## TaNbN<sub>2</sub> (P-6m2)
DFT (PBEsol) results
ΔH<sub>f</sub>: -1.4 eV per atom

## PtSe, sheet
rev-vdW-DF2 results
lowest Γ-point phonon frequency excluding acoustic modes (imaginary reported as negative): 106.5 cm-1

## wurtzite AlSb
DFT (PBE) results
incompressibility: 50 GPa
experimental value: AlSb (zincblende, F-43m): bulk modulus = 58.2 GPa

## MgCdSiGeO<sub>6</sub> (R3), +2.25% biaxial strain in the (0001) plane
HSE06@PBE results
calculated E<sub>gap</sub>: 4.1 eV